{"formula": "Al3GaN4", "sg": "P3m1", "case": "-1.6% uniaxial strain along [0001]", "xc": "DFT-PBEsol", "lowest optical phonon frequency at Γ (imaginary shown as negative) [cm⁻¹]": 132.2, "mean electronic dielectric constant ε∞": 4.813, "n∞ (orientational average)": 2.194, "birefringence (ne − no)": 0.038}
{"formula": "rutile tin dioxide", "case": "+0.8% biaxial strain in the (001) plane", "xc": "DFT (LDA)", "lowest optical phonon frequency at Γ (imaginary shown as negative) [cm⁻¹]": 102.5}
{"formula": "δ-AuSn", "sg": "P63/mmc", "case": "+4.5% shear strain between [0001] and [11-20]", "xc": "PET-OMat-S (machine-learned potential)", "lowest optical phonon frequency at Γ (imaginary shown as negative) [cm⁻¹]": 43.26}
{"formula": "defect chalcopyrite zinc aluminum selenide", "case": "-3% uniaxial strain along [001]", "xc": "DFT (r2SCAN)", "lowest optical phonon frequency at Γ (imaginary shown as negative) [cm⁻¹]": 85.76}
{"formula": "CdLi2Pd", "sg": "Fm-3m", "xc": "DFT-PBE", "lowest optical phonon frequency at Γ (imaginary shown as negative) [cm⁻¹]": 85.26}
{"formula": "PtS4Zr", "sg": "P2/m", "xc": "PET-OMAD-S+D3(BJ) (machine-learned potential)", "lowest optical phonon frequency at Γ (imaginary shown as negative) [cm⁻¹]": -94.59}
{"formula": "B2 RuTi", "sg": "Pm-3m", "case": "+0.8% biaxial strain in the (110) plane", "xc": "SevenNet-l3i5 (machine-learned potential)", "lowest optical phonon frequency at Γ (imaginary shown as negative) [cm⁻¹]": 137.6}
{"formula": "P4Sn3", "sg": "P63/m", "xc": "PET-MAD-S 1.6 (machine-learned potential)", "lowest optical phonon frequency at Γ (imaginary shown as negative) [cm⁻¹]": -92.29}